First-principles data

ScZnInO<sub>4</sub> (No. 160), +1.5% biaxial strain in the (0001) plane, other dimensions held | DFT (PBEsol) | theoretical energy gap: 1.68 eV
SrV<sub>3</sub>O<sub>7</sub> (No. 59) | PBE+U | magnetization M: 0.27 Bohr magnetons per atom
Hf2TiCN2 (P3m1), +1% biaxial strain in the (11-20) plane | DFT (PBE) | average volume per atom: 11.5 A^3/atom
Ca<sub>2</sub>VN<sub>3</sub> (No. 15) | DFT (PBEsol) | total (electronic + ionic) dielectric constant: 17.3